Calculated properties

r2SCAN meta-GGA gives monoclinic NiMnSb4 (space group P2/m, No. 10) a number of 5p electrons per antimony atom in filled states of 3.4 and a barycentre of the filled part of the Sb 5p band referenced to the Fermi energy of -3.11 eV.
r2SCAN+rVV10 predicts that Y6MnSb2 (space group P-62m) has a number of 5p electrons per antimony atom in filled states of 3.9 and a barycentre of the filled part of the Sb 5p band referenced to the Fermi energy of -3.26 eV.